Computed values

binary-encounter-Bethe (BEB) theory on G0W0 levels//ωB97X-D3(BJ) predicts that gaseous CF3OCHF2 (name: difluoromethyl trifluoromethyl ether) (remark: not checked against measurements) has a total electron-impact ionization cross section at 15 eV of 0.0411 Å², a total electron-impact ionization cross section at 20 eV of 1.01 Å², a total electron-impact ionization cross section at 30 eV of 4.00 Å², a total electron-impact ionization cross section at 50 eV of 7.67 Å², a total electron-impact ionization cross section at 70 eV of 9.34 Å² and a total electron-impact ionization cross section at 100 eV of 10.2 Å². LAK + Landauer transport predicts that the nitrogen-containing Σ = 7 (321)[-111] symmetrical tilt boundary in face-centred cubic Ir (interstitial, 1.21 solute atoms/nm²) (remark: the same calculation in r2SCAN missed its lab check on pure metals' clean boundaries; may not be converged) has an added area-specific resistance vs. the undoped boundary of -0.042 fΩ m², a resistance–area product (RA) of 0.775 fΩ m², an average electron reflection coefficient of 60.4 % and an area-normalized Landauer conductance of 0.7799 ×10¹⁵ S/m². transition-state theory on rev-vdW-DF2//r²SCAN+rVV10 gives the etch step (*O)3SiF + H2O(g) → (*O)2SiF(OH) + *OH (H2O breaking the Si-O back bond) on low-cristobalite SiO2(101) with 4.9 NH2 per square nanometre (periodic slab with a lateral area of 1.63 nm²) (remark: r2SCAN+rVV10 missed its lab check on barriers; the surface is metastable, as it has a lower form) a log10 of the reaction rate per free site in s⁻¹ from the gas phase at 1 Torr and 25 °C of -11.2, a log10 of the reaction rate per free site in s⁻¹ from the gas phase at 1 Torr and 250 °C of -5.8, a log10 of the reaction rate per free site in s⁻¹ from the gas phase at 1 Torr and 600 °C of -2.8, a log₁₀ of the surface reaction rate constant k (s⁻¹) from the adsorbed state at 25 °C of -7.6, a log₁₀ of the surface reaction rate constant k (s⁻¹) from the adsorbed state at 250 °C of 0.6 and a log₁₀ of the surface reaction rate constant k (s⁻¹) from the adsorbed state at 600 °C of 4.9. r2SCAN meta-GGA predicts that polar orthorhombic (Pca21) ZrO2 with Ca on 6.25% of the cation sites and compensating vacancies on 3.12% of the O sites ((001) film at 0% biaxial strain, one quasi-random Zr30Ca2O62 cell) (remark: not checked against measurements; the polar phase is strongly distorted) has a tr(ε^S)/3 (static, relative) of 31.0, a static dielectric constant normal to the film at fixed strain of 39.1, a direction-averaged optical permittivity of 4.90, a static dielectric tensor component ε_11 at fixed strain, with 1 along the long axis a of 23.5, an ε_b at fixed strain (static) of 30.4 and a clamped static relative permittivity along the polar axis c of 39.1. r²SCAN-D4/SMD//B3LYP-D4 gives the breaking of the Ga-O bond in a cluster model of Ga2O3, Ga(OH)2(H2O)-OGa(OH)2(H2O), on reaction with H3PO4 in the aqueous phase (extra explicit waters: 3, etchant: 1 M, path: new group binds to the metal first) (remark: this method missed its lab check; includes the metal's uptake of water; the metal may hold too few waters; forms with a further bridge, which can be much lower, were left out) a Gibbs free energy of the reactant complex relative to the separated reactants at 25 °C of -46.5 kJ mol⁻¹, a ΔG‡(TS1) vs. separated reactants (Ga–O formation, 25 °C) of -26.9 kJ mol⁻¹, a ΔG‡(TS2) with respect to the separated reactants for Ga–O bond scission at 25 °C of -31.0 kJ mol⁻¹ and a free energy of the product complex with respect to the isolated reactants at 25 °C of -54.3 kJ mol⁻¹. r2SCAN meta-GGA predicts that the bound I–vacancy pair, with the vacancy on the N site, in tetragonal TiAlN2 (I41/amd, #141) (I with 3 Al, 3 Ti, 10 N neighbours, energy includes forming the N vacancy, reference states I2 gas for the impurity and pure N for the removed atom) (remark: not checked against measurements; the small cell strains the trapped impurity, raising its energy) has an E_sol (no ZPE) of 12.85 eV and a ZPE-corrected solution energy of 12.89 eV. HSE06 ΔSCF on r²SCAN+rVV10 geometries gives an N atom (bonded to 2 C and Si, and to Zn of the surface) of intact adsorbed SiMe3(NMe2) on bare zinc-blende ZnS(110) (coverage 0.82 × 10¹⁴ cm⁻²) (remark: not checked against measurements) a N 1s core-electron binding energy (CEBE) relative to that of N with 2 C and one Si as bonded neighbours in the free Me3SiNMe2 molecule of 0.85 eV. PBE0-D3(BJ)/SMD//B3LYP-D4 with no outer waters gives the aqueous equilibrium [TeO(C2H4NO2)(OH)4]⁻ + C2H5NO2 ⇌ [TeO2(C2H4NO2)2(OH)]⁻ + 2 H2O (ligand, in any protonation state: glycinate) (remark: not checked against measurements, and ωB97M-V/SMD's mean absolute error on binding constants is 9.3 log units) a log K_eq at 25 °C of -5.9. PBEsol ΔSCF on r²SCAN+rVV10 geometries gives a Si atom (bonded to 3 H and N) of intact adsorbed SiH3(NiPr2) on bare anatase TiO2(101) (coverage 0.86 per nm²) (remark: not checked against measurements) a chemical shift of the silicon 2p3/2 binding energy relative to silicon bound to 3 H and N in SiH3(NiPr2) vapour of -0.21 eV. DD-r²SCAN gives the N-Mo pair (NO–MoIn) in c-In2O3 (lowest-energy configuration for each charge state) (remark: not checked against measurements) a relaxation volume ΔV_rel of the +1 charge state, Fermi energy at the valence band edge of -3.3 Å³ and an Ω_rel for q = +1 with E_F at the conduction-band minimum of 2.4 Å³. harmonic transition-state theory on r²SCAN+rVV10//rev-vdW-DF2 predicts that the reaction TiCpCl3* → TiCl3* + (Cp)* on Si-terminated C54-TiSi2(111) precovered with 17.6 Ti per nm² (simulation cell of 1.36 nm² in the surface plane) (remark: the same calculation in rev-vdW-DF2 missed its lab check on clean surfaces' barriers; the program warned about an electronic state; an adsorbed state may be short-lived; it may split as it lands; may include the slab's own magnetism; DFT didn't follow the whole path; may be too fast, as any rise to the separated fragments isn't counted) has a log10 k_f(200 °C) in s⁻¹ of 6.4, a log10 k_f(300 °C) in s⁻¹ of 7.6 and a log10 k_f(400 °C) in s⁻¹ of 8.4. transition-state theory on rev-vdW-DF2//r²SCAN+rVV10 gives the reaction AlMe2(OiPr) → AlMe(OiPr)* + Me* (dissociative adsorption) on bare Cu(111) surface (0.88 nm² slab cell) (remark: r2SCAN+rVV10 missed its lab check on barriers) a log10 k (s⁻¹) for barrier crossing from the adsorbed state, 100 °C of 7.4, a log10 k (s⁻¹) for barrier crossing from the adsorbed state, 200 °C of 8.5, a log10 k (s⁻¹) for barrier crossing from the adsorbed state, 300 °C of 9.2 and a log10 k (s⁻¹) for barrier crossing from the adsorbed state, 400 °C of 9.7.